r²SCAN with HSE06 band edges gives V_Zn in ordered Mg0.2Zn0.8S (space group #156) (site 1b at 1/3 2/3 0.7) a (1-/2-) level relative to the valence band maximum of 1.43 eV and a (1-/2-) level's depth below the conduction band minimum of 2.02 eV.
HSE06 hybrid DFT gives Nb_i in Nb2Ba2O7 (space group #36) (remark: further charges may be stable) a (5+/3+) level relative to the valence band maximum of 3.51 eV and a (5+/3+) level's depth below the conduction band minimum of 0.75 eV.
r²SCAN with HSE06 band edges predicts that Hf_Sc in Sc4C3 (space group #220) (remark: further charges may be stable) has a (1+/0) level relative to the valence band maximum of 1.01 eV and a donor ionization energy (1+/0) of 0.00 eV.
r2SCAN meta-GGA predicts that F_O–Ba_Hf in monoclinic hafnium oxide (remark: the host may rearrange around Ba_Hf–F_O(+2); a lower state of Ba_Hf–F_O(+2) may be missing; the host may rearrange around Ba_Hf–F_O(+1)) has a (2+/1+) level relative to the valence band maximum of -0.10 eV.
HSE06 hybrid DFT gives v_Te in VNbCu6Te8 (space group #111) (site 4n at 0.25 0.25 0.37) (remark: further charges may be stable) a (1+/0) level relative to the valence band maximum of 0.82 eV and a donor ionization energy (1+/0) of 0.53 eV.
HSE06 hybrid DFT gives V_Be–B_Be in wurtzite beryllium oxide (remark: some electrons of B_Be–v_Be(-5) may be the host's own; B_Be–v_Be(-5) may not be converged) a (3-/5-) level relative to the valence band maximum of 9.28 eV and a (3-/5-) level's depth below the conduction band minimum of 0.30 eV.
r²SCAN+rVV10 with HSE06 band edges gives F_Te in In2ZnTe3Se (space group #1) (site 1a at 0.64 0.14 0.26) a (1+/1-) level relative to the valence band maximum of 0.85 eV and a (1+/1-) level's depth below the conduction band minimum of 0.79 eV.
r²SCAN with HSE06 band edges predicts that Cl_S in rock-salt calcium sulfide has a (1+/0) level relative to the valence band maximum of 3.37 eV and a donor ionization energy (1+/0) of 0.05 eV.